Calculated properties

CdAlSbTe (space group #160), antimony-site vacancy by r²SCAN+rVV10 with HSE06 band edges (remark: further charges may be stable) -> (2-/1-) defect level above the top of the valence band 1.06 eV, (2-/1-) defect level below the bottom of the conduction band 0.72 eV, (3-/2-) defect level above the top of the valence band 1.59 eV, (3-/2-) defect level below the bottom of the conduction band 0.18 eV
TaTe4(110) (space group #124), Te-terminated, with Te and Ta beneath by r²SCAN+rVV10 -> directionally averaged tensile surface stress -0.1 N/m
gamma0-Li2ZnSiO4(10-2), Li-terminated, with O beneath, from the bulk band edges by r²SCAN -> conduction band minimum below the vacuum level 1.57 eV
SrLaAsSe (space group #160), yttrium atom occupying a strontium lattice site, in the growth environment that most promotes this defect by r²SCAN+rVV10 with HSE06 band edges -> energy of formation for net charge +1 with the electron chemical potential at the VBM -0.95 eV, energy of formation for net charge 0 with the electron chemical potential at the VBM 0.39 eV
Co4Ga(110) (space group #87), Co-terminated, with Co, Co and Co beneath and, on the other side, Ga-terminated, with Co beneath by r²SCAN -> mean specific surface energy 2.16 J/m2, average of the principal surface stresses (mean of both faces, tension positive) 2.2 N/m
tetragonal rutile SnO2, carbon atom occupying an oxygen lattice site by PBE0 -> metastable (1-/0) defect level above the top of the valence band 2.49 eV
TiO2 (space group #141), interstitial ruthenium diffusion, anatase, q = +2 by r²SCAN -> three-dimensional migration energy 1.60 eV
FeMo2S4(001) (space group #15), terminated by a half-occupied layer of Fe, with S beneath by r²SCAN -> m_loc of the uppermost Fe sites 3.06 Bohr magnetons